| Crystal | Symmetry | Method | Result |
|---|---|---|---|
| Pt7In | Fm-3m | DFT-r2SCAN | coherence length ξ of the defect-free superconductor calculated with the r2SCAN functional 809 nm; intrinsic London penetration depth calculated with r²SCAN 40 nm; r2SCAN-calculated λ × mean-squared phonon energy 63 meV²; logarithmic moment ω_log of the Eliashberg spectral function at the r2SCAN level 10.1 meV |
| Cu2Te2Se | P-1 | DFT-r2SCAN | coherence length ξ of the defect-free superconductor calculated with the r2SCAN functional 3753 nm; intrinsic London penetration depth calculated with r²SCAN 116 nm; r2SCAN-calculated λ × mean-squared phonon energy 39 meV²; logarithmic moment ω_log of the Eliashberg spectral function at the r2SCAN level 6.5 meV |
| Zn3RuHo2 | R-3m | DFT-r2SCAN | coherence length ξ of the defect-free superconductor calculated with the r2SCAN functional 1005 nm; intrinsic London penetration depth calculated with r²SCAN 51 nm; r2SCAN-calculated λ × mean-squared phonon energy 82 meV²; ω_log 11.5 meV |
| Zr5O2N5 | C2/m | DFT-r2SCAN | coherence length ξ of the defect-free superconductor calculated with the r2SCAN functional 856 nm; intrinsic London penetration depth calculated with r²SCAN 83 nm; r2SCAN-calculated λ × mean-squared phonon energy 879 meV²; logarithmic moment ω_log of the Eliashberg spectral function at the r2SCAN level 34.4 meV |
| HfSb | Cmcm | DFT-r2SCAN | coherence length ξ of the defect-free superconductor calculated with the r2SCAN functional 960 nm; intrinsic London penetration depth calculated with r²SCAN 103 nm; r2SCAN-calculated λ × mean-squared phonon energy 82 meV²; ω_log 11.8 meV |
| InPt2Y | P6_3/mmc | DFT-r2SCAN | coherence length ξ of the defect-free superconductor calculated with the r2SCAN functional 1343 nm; intrinsic London penetration depth calculated with r²SCAN 49 nm; r2SCAN-calculated λ × mean-squared phonon energy 69 meV²; logarithmic moment ω_log of the Eliashberg spectral function at the r2SCAN level 10.5 meV |
| Cd4YBa | P6/mmm | DFT-r2SCAN | coherence length ξ of the defect-free superconductor calculated with the r2SCAN functional 612 nm; intrinsic London penetration depth calculated with r²SCAN 75 nm; λ × mean-squared phonon energy 49.9 meV²; logarithmic moment ω_log of the Eliashberg spectral function at the r2SCAN level 7.9 meV |
| Ti4GeN2 | Cmcm | DFT-r2SCAN | coherence length ξ of the defect-free superconductor calculated with the r2SCAN functional 3042 nm; λ_L (clean limit) 78 nm; r2SCAN-calculated λ × mean-squared phonon energy 497 meV²; logarithmic moment ω_log of the Eliashberg spectral function at the r2SCAN level 30.8 meV |
| hafnium tin carbide MAX phase | P6_3/mmc | DFT-r2SCAN | coherence length ξ of the defect-free superconductor calculated with the r2SCAN functional 1619 nm; intrinsic London penetration depth calculated with r²SCAN 44 nm; r2SCAN-calculated λ × mean-squared phonon energy 345 meV²; ω_log 17.8 meV |
| TlIrSm4 | F-43m | DFT-r2SCAN | coherence length ξ of the defect-free superconductor calculated with the r2SCAN functional 192 nm; intrinsic London penetration depth calculated with r²SCAN 144 nm; r2SCAN-calculated λ × mean-squared phonon energy 51 meV²; logarithmic moment ω_log of the Eliashberg spectral function at the r2SCAN level 8.0 meV |
| Sn4In2NiY2 | Cmmm | DFT-r2SCAN | coherence length ξ of the defect-free superconductor calculated with the r2SCAN functional 3030 nm; intrinsic London penetration depth calculated with r²SCAN 52 nm; r2SCAN-calculated λ × mean-squared phonon energy 73 meV²; logarithmic moment ω_log of the Eliashberg spectral function at the r2SCAN level 11.7 meV |